Simulation summary

cubic yttrium copper oxide YCu7O12 (110) surface in Im-3, top layer a half-occupied layer of O, then O by DFT (r2SCAN) → workfunction 5.91 eV
hexagonal intermetallic UCoGa (0001) surface in P-62m, top layer U3Co, then Co2Ga3 by DFT (r2SCAN) → workfunction 3.40 eV
cubic intermetallic Fe7Pt (110) surface in Im-3m, top layer Fe3Pt, then 4 Fe by DFT (r2SCAN) → workfunction 4.84 eV
tetragonal lanthanum rhodium zinc silicide LaRh2ZnSi (001) surface in P4/nmm, top layer Rh, then La by DFT (r2SCAN) → workfunction 3.61 eV
rhombohedral calcium hafnium sulfide CaHf4S8 (01-12) surface in R-3m, top layer 2 S, then CaHf2 by DFT (r2SCAN) → workfunction 3.68 eV
orthorhombic intermetallic SrCa2Zn4 (101) surface in Immm, top layer Ca, then Zn by DFT (r2SCAN) → workfunction 2.96 eV
hexagonal intermetallic PrAuIn (11-21) surface in P-62m, top layer a half-occupied layer of AuIn, then 2 Au by DFT (r2SCAN) → workfunction 3.67 eV
Sc3Pt2Ga4 in C2/m, (001) surface, ending in Ga over Sc by DFT (r2SCAN) → workfunction 3.93 eV
hexagonal intermetallic PrNi5 (10-10) surface in P6/mmm, top layer PrNi, then Ni by DFT (r2SCAN) → workfunction 3.28 eV
ThSi2-type yttrium disilicide (103) surface in I4_1/amd, top layer Si, then YSi by DFT (r2SCAN) → workfunction 4.30 eV [measured: YSi2 (phase not stated): work function = 3.48 eV (thermionic emission)]
hexagonal intermetallic Zr3RhPd2Al3 (11-21) surface in P-62m, top layer RhAl, then Zr by DFT (r2SCAN) → workfunction 4.36 eV
tetragonal barium rhodium germanide BaRhGe3 (001) surface in I4mm, top layer Ba, then Ge by DFT (r2SCAN) → workfunction 2.07 eV
orthorhombic barium gallium antimonide Ba7Ga4Sb9 (100) surface in Pmmn, top layer Ba3Ga2Sb5, then Ga by r²SCAN+rVV10 → workfunction 3.85 eV
orthorhombic intermetallic CaYRh2Zn (011) surface in Imm2, top layer a half-occupied layer of Zn, then Rh and Y by DFT (r2SCAN) → workfunction 3.73 eV
tetragonal intermetallic AuBe12 (110) surface in I4/mmm, top layer a half-occupied layer of Be, then 2 Be and 2 Be by DFT (r2SCAN) → workfunction 4.50 eV
monoclinic Cu2HgSnTe2S2 (001) surface in C2, top layer Hg, then Te by r²SCAN+rVV10 → workfunction 5.12 eV
tetragonal intermetallic MgHfRhIn (100) surface in P4mm, top layer MgHf, then RhIn by DFT (r2SCAN) → workfunction 3.57 eV
hexagonal yttrium zirconium nickel arsenide Y5Zr3Ni16As12 (11-20) surface in P-62m, top layer 2 Ni, then 2 Y by DFT (r2SCAN) → workfunction 3.65 eV
tetragonal Mn5GeB2 (001) surface in I4/mcm, top layer 2 Mn, then MnB2 by DFT (r2SCAN) → workfunction 3.49 eV
ZrRu3C in Pm-3m, (111) surface, ending in C over ZrRu3 by DFT (r2SCAN) → workfunction 4.88 eV
trigonal intermetallic Li13Sn5 (10-11) surface in P-3m1, top layer Li, then Li, Li, Li, Sn, Li, Li and Sn by DFT (r2SCAN) → workfunction 2.79 eV
tetragonal intermetallic ScAu2 (101) surface in I4/mmm, top layer a half-occupied layer of Au, then Au by DFT (r2SCAN) → workfunction 4.50 eV
ScAu2In in Fm-3m, (100) surface, ending in ScIn over 2 Au by DFT (r2SCAN) → workfunction 3.76 eV
orthorhombic barium aluminum silicide BaAl2Si2 (001) surface in Cmcm, top layer Ba, then Si by DFT (r2SCAN) → workfunction 1.74 eV
orthorhombic strontium silver antimonide Sr3Ag4Sb4 (001) surface in Immm, top layer a half-occupied layer of SrSb2, then Sr by r²SCAN+rVV10 → workfunction 4.55 eV
NbPd6Au in P4/mmm, (101) surface, ending in 2 Pd over NbPd by DFT (r2SCAN) → workfunction 4.39 eV
Sc4O in Cmce, (110) surface, ending in 2 Sc over 2 Sc by DFT (r2SCAN) → workfunction 3.47 eV
tetragonal hafnium gallium antimonide Hf2GaSb3 (101) surface in P-4m2, top layer Sb, then Ga by DFT (r2SCAN) → workfunction 4.70 eV
ScHfCoIr in F-43m, (111) surface, ending in Sc over Ir by DFT (r2SCAN) → workfunction 2.85 eV
hexagonal scandium selenide Sc8Se (11-20) surface in P-62m, top layer a half-occupied layer of Sc, then Sc2Se by DFT (r2SCAN) → workfunction 3.24 eV
monoclinic vanadium nickel phosphide VNi4P16 (001) surface in C2/c, top layer a half-occupied layer of V, then P by DFT (r2SCAN) → workfunction 4.45 eV
rhombohedral intermetallic Sr2Rh3Ir (10-11) surface in R-3m, top layer Rh, then Sr by DFT (r2SCAN) → workfunction 2.69 eV